DFT results

α-alumina [R-3c], Na-on-Al substitution, charge -1, spin 1/2, about C1 symmetry, nucleus: O with 4 Al at 1.87 to 2.04 Å, 2.18 Å from the atom with the most spin; r²SCAN on HSE06 geometries (remark: in a test radical the isotropic part was over 25% off the all-electron value); ¹⁷O Fermi contact term: -59.9 MHz; ¹⁷O anisotropic HFCC A_aniso (A∥ = A_iso + 2A_aniso): -45.0 MHz
monoclinic HfO2 [P21/c], C on O's site next to La on Hf's site, charge -2, spin 1/2, on the O site with 4 Hf at a mean 2.20 Å, about C1 symmetry, nucleus: O with 3 Hf at 2.03 to 2.10 Å, 2.84 Å from the atom with the most spin; DD-PBE0 on HSE06 geometries; ¹⁷O Fermi contact term: -5.97 MHz; ¹⁷O anisotropic HFCC A_aniso (A∥ = A_iso + 2A_aniso): -2.10 MHz; ¹⁷O NQCC: -0.71 MHz; Voronoi spin population of the atom: 0.015 electrons
beta-Ga2O3 [C2/m], Li on Ga's site next to a vacancy of O, charge +1, spin 1/2, on the Ga site with 4 O at a mean 1.84 Å and the O site with 3 Ga at a mean 1.91 Å, about C1 symmetry, nucleus: O with 3 Ga at 1.86 to 1.90 Å, 2.9 Å from the atom with the most spin; r²SCAN on HSE06 geometries (remark: in a test radical the isotropic part was over 25% off the all-electron value); ¹⁷O Fermi contact term: -5.49 MHz; ¹⁷O anisotropic HFCC A_aniso (A∥ = A_iso + 2A_aniso): -6.68 MHz
magnesium oxide (MgO), B-vacancy pair (B_Mg–V_Mg), charge 0, spin 1/2, about Cs symmetry, nucleus: O with 5 Mg at 2.02 to 2.07 Å, 3.06 Å from the atom with the most spin, mean of 2 alike; HSE06 hybrid DFT (remark: HSE06, which gave the structure, may spread the hole too far); ¹⁷O Fermi contact term: -4.28 MHz; ¹⁷O anisotropic HFCC A_aniso (A∥ = A_iso + 2A_aniso): -6.78 MHz; ¹⁷O NQCC: 0.98 MHz; EFG asymmetry parameter η: 0.43; Voronoi spin population of the atom: 0.039 electrons; net s-electron spin within the atom's projector augmented-wave sphere: 0.001 electrons
quartz (silica) [P3_221], Zr-Cu pair (Zr_Si–Cu_i), charge +2, spin 1/2, about C1 symmetry, nucleus: O with 2 Si at 1.62 to 1.65 Å, 2.62 Å from the atom with the most spin; DD-PBE0 on HSE06 geometries; ¹⁷O Fermi contact term: -8.09 MHz; ¹⁷O anisotropic HFCC A_aniso (A∥ = A_iso + 2A_aniso): -1.87 MHz; ¹⁷O NQCC: -5.05 MHz; Voronoi spin population of the atom: 0.008 electrons
rutile (titanium dioxide), Pt-on-Ti substitution, charge +1, spin 1/2, about C1 symmetry, nucleus: O with 3 Ti at 1.92 to 2.05 Å, 2.77 Å from the atom with the most spin; PBEsol on HSE06 geometries; ¹⁷O Fermi contact term: -1.04 MHz; ¹⁷O anisotropic HFCC A_aniso (A∥ = A_iso + 2A_aniso): -2.98 MHz; Voronoi spin population of the atom: 0.018 electrons
bixbyite yttrium oxide, oxygen–yttrium divacancy (V_O–V_Y), charge -2, spin 1/2, on the Y site with 6 O at a mean 2.28 Å, about C1 symmetry, nucleus: O with 4 Y at 2.28 to 2.30 Å, 4.58 Å from the atom with the most spin; HSE06 hybrid DFT; ¹⁷O Fermi contact term: -11.2 MHz; ¹⁷O anisotropic HFCC A_aniso (A∥ = A_iso + 2A_aniso): -1.82 MHz; ¹⁷O NQCC: -1.04 MHz; EFG asymmetry parameter η: 0.54; Voronoi spin population of the atom: 0.039 electrons; net s-electron spin within the atom's projector augmented-wave sphere: 0.001 electrons
α-quartz germanium dioxide, Al-Si pair (Al_Ge–Si_Ge), charge +1, spin 1, about C1 symmetry, nucleus: O with 1 Si at 1.60 Å and 1 Ge at 1.76 Å, 4.94 Å from the atom with the most spin; DD-PBE0 on HSE06 geometries; ¹⁷O Fermi contact term: -4.34 MHz; ¹⁷O anisotropic HFCC A_aniso (A∥ = A_iso + 2A_aniso): -4.54 MHz; ¹⁷O NQCC: -6.30 MHz; Voronoi spin population of the atom: 0.047 electrons